PBEsol predicts that tetragonal InGaTe$_{2}$ in I4/mcm (uniaxially strained by +1.6% along [001]) has an E$_{strain}$ of 1.328 meV/atom and a uniaxial tensile stress (negative in compression) of 0.956 GPa.
LDA predicts that hexagonal Ti$_{3}$TaNb$_{2}$C$_{6}$ in P$\bar{6}$m2 has a cell volume per atom of 11 Å³ per atom.
PBEsol predicts that Na3As-type Na$_{3}$Sb (biaxially strained by +1.5% in the (0001) plane) (remark: without LO-TO splitting) has a top zone-centre optical mode of 203 1/cm.
r2SCAN+rVV10 predicts that tetragonal Li$_{2}$CoSe$_{2}$ in P$\bar{4}$m2 (remark: not the ground state) has a maximum spin magnetic moment on a single atom of 2.449 μB.